a learned potential predicts that melt-quenched amorphous silicon tantalum magnesium aluminum oxynitride (Si₀.₅₇Ta₀.₂Mg₀.₁₅Al₀.₀₈O₁.₂₅₁N₀.₄₃₉) has a specific mass of 3.884 g/cm³, a number of atoms per unit volume of 74.792 atoms/nm³ and a coordination number averaged over all cations of 4.356. r²SCAN+rVV10 gives melt-quenched amorphous Hf₀.₆₆Si₀.₃₄Ox (remark: a learned potential made the glass) a specific mass of 6.83 g/cm³.